Crystal & Case & Theory & Remark & Result \\
\hline
HfO$_{2}$($\bar{1}$11) (monoclinic, hydroxylated, 2.3 terminal OH nm⁻² + 2.3 bridging OH nm⁻²) & surface O atom (bonded to 2 H and Hf; donating 2 H bonds to I; 0.1 Å above the adsorbate-free surface's top heavy atom) beside reacted SiI4 (split into I3Si (on Hf and O) and I (on Hf)), coverage 0.76 per nm² & r2SCAN+rVV10 & other products may be lower & shortest bond length O-H 0.97 Å; longest bond length O-H 1.00 Å; bond length O-Hf 2.24 Å; shortest hydrogen-bond length from H to its acceptor (donated to I) 2.32 Å \\
hydroxylated anatase TiO$_{2}$(001) surface (4.7 terminal OH/nm²) & surface O atom (bonded to 2 H and Ti; donating 2 H bonds to O; 0.3 Å above the adsorbate-free surface's top heavy atom) beside reacted HF (split into F (on Ti) and H (on O)), coverage 0.78 per nm² & r2SCAN+rVV10 & the real surface's full reconstruction is left out; other products may be lower & shortest bond length O-H 0.98 Å; longest bond length O-H 0.99 Å; bond length O-Ti 2.13 Å; shortest hydrogen-bond length from H to its acceptor (donated to O) 1.84 Å \\